Computed values

compound & space group & system & theory & remark & result \\
\hline
Ca2PdAu & Fm-3m & (110) surface, 10.0 Å film & DFT (PBEsol) & - & DOS within ~0.2 eV of E_F 0.435 states/eV per atom \\
Ni2CuSb & Fm-3m & - & BLYP & - & DOS within ~0.2 eV of E_F 0.678 states/eV per atom; mean Fermi speed 4.643 10⁵ m/s \\
(010)-oriented PtSeTe surface & No. 12 & 4.0-Å-thick slab & HSE06 hybrid DFT & - & DOS within ~0.2 eV of E_F 0.301 states/eV per atom \\
(010)-oriented InGaAlSb₃ surface & No. 38 & 8.7-Å-thick slab & DFT (PBEsol) & - & DOS within ~0.2 eV of E_F 0.343 states/eV per atom \\
Pu2Pt2In & P4/mbm & (100) surface, 3.8 Å film & DFT (PBEsol) & not the ground state & DOS within ~0.2 eV of E_F 4.194 states/eV per atom; spin polarisation near the Fermi level 91.17 % \\
(112̄0)-oriented Sc₄Au₃In surface & No. 166 & 12.0-Å-thick slab & SOGGA & - & DOS within ~0.2 eV of E_F 0.892 states/eV per atom \\
PdNi₄ & No. 139 & - & HISS & - & DOS within ~0.2 eV of E_F 0.486 states/eV per atom; spin polarisation near the Fermi level -55.63 %; highest spin magnetic moment among all atomic sites 1.104 Bohr magnetons \\
Hf2PdSi2 & Immm & - & r2SCAN meta-GGA & - & DOS within ~0.2 eV of E_F 0.492 states/eV per atom \\
(110)-oriented Pd₄Cu₅ surface & No. 139 & 22.6-Å-thick slab & BEEF-vdW & - & DOS within ~0.2 eV of E_F 0.502 states/eV per atom \\
Rh2PdSi2 & P4/mbm & (101) surface, 10.3 Å film & DFT (PBEsol) & - & DOS within ~0.2 eV of E_F 0.456 states/eV per atom \\
Mn₂CrCGe & No. 140 & - & vdW-DF & - & DOS within ~0.2 eV of E_F 0.788 states/eV per atom; spin polarisation near the Fermi level -18.82 %; highest spin magnetic moment among all atomic sites 1.381 Bohr magnetons \\
LaTiNi₂Ge₂ & No. 164 & - & DFT (PBEsol) & - & DOS within ~0.2 eV of E_F 0.642 states/eV per atom; Voigt–Reuss–Hill shear modulus 65.05 GPa; Young's modulus (Voigt–Reuss–Hill average) 166.5 GPa; elastic constant C11 246.3 GPa; elastic constant C12 97.22 GPa; elastic constant C13 72.66 GPa \\